Calculated properties

monoclinic ordered Sn$_{0.5}$Ge$_{0.5}$O$_{2}$(001) slab (space group P2/c), film 10.1 angstroms in thickness / PBE+D3(BJ) / ionization potential 7.4 eV
In$_{6}$Te$_{2}$SSe$_{3}$, nanosheet / PBE (remark: doubtful) / ionization potential 5.7 eV
orthorhombic ordered CuCl$_{0.5}$Br$_{0.5}$(010) slab (space group Pmc2$_{1}$), film 19.8 angstroms in thickness / PBE+D3(BJ) / ionization potential 5.0 eV
orthorhombic SnSi$_{2}$(010) slab (space group Imm2), H-terminated 12.3 Å slab / BLYP / ionization potential 4.4 eV
trigonal In$_{2}$GaAs$_{3}$(11-20) slab (space group P3m1), film 8.4 angstroms in thickness / PBE / ionization potential 4.9 eV
orthorhombic ordered W$_{0.5}$Mo$_{0.5}$O$_{3}$ (space group Pmn2$_{1}$), nanosheet, 1 layer thick / r²SCAN (remark: doubtful) / ionization potential 8.5 eV
wurtzite GaN (space group P63mc), (10-10) surface, 8.3 Å film / vdW-DF-cx / ionization potential 5.7 eV [experiment: GaN (P63mc): ionisation energy = 7.5 eV (p-type; sum of electron affinity and band gap)]
Mg2Be4P3N (space group Cm), (010) surface, 5.3 Å film / HSE06@PBE / ionization potential 5.3 eV